Computed values

formula	symmetry	system	method	remark	result
rhombohedral TiK6F12	No. 148	-	DFT-r2SCAN	-	electronic DOS at the Fermi energy 0.65 per eV per atom
cubic SnTi3H	No. 221	-	DFT-r2SCAN	-	ε2 at 3 eV excluding the intraband (Drude) term 9.2; ε2 at 5 eV excluding the intraband (Drude) term 8.1
tetragonal Ga3Ru	No. 136	99Ru Mössbauer parameters	DFT-r2SCAN	-	δIS (Ru, rel. to Ru metal) -0.37 mm/s; quadrupole coupling eQV_zz at the Ru site 0.13 mm/s; principal component of the electric field gradient at the ruthenium site 1.73 ×10²¹ V/m²; Ru-site field-gradient asymmetry parameter 0.42
monoclinic AgPd6As	No. 12	-	DFT-r2SCAN	-	principal component of the electric field gradient at the silver site -2.27 ×10²¹ V/m²; Ag-site field-gradient asymmetry parameter 0.55; principal component of the electric field gradient at the arsenic site -7.55 ×10²¹ V/m²; As-site field-gradient asymmetry parameter 0.30; magnitude of the As quadrupole coupling constant 56.8 MHz; highest As NQR frequency 28.8 MHz
orthorhombic Zn3Ba2Ge	No. 69	-	DFT-r2SCAN	-	worst-axis ρ0λ 54.6 ×10⁻¹⁶ Ω m²
trigonal Mo2PmRbO8	No. 164	-	DFT-HSE06	4f levels left out	calculated minimum direct energy gap 5.58 eV
monoclinic Ce2Ba3O6	No. 12	-	r2SCAN+U	-	number of 5p electrons per barium atom in filled states 5.8; occupied Ba 5p band center relative to the valence band maximum -14.09 eV; number of 5d electrons per cerium atom in filled states 1.5; occupied Ce 5d band center relative to the valence band maximum -4.61 eV; number of 4f electrons per cerium atom in filled states 1.1; occupied Ce 4f band center relative to the valence band maximum -1.01 eV
rhombohedral Sc3Tl2KF12	No. 166	-	DFT-r2SCAN	-	r2SCAN band gap without spin-orbit coupling 5.66 eV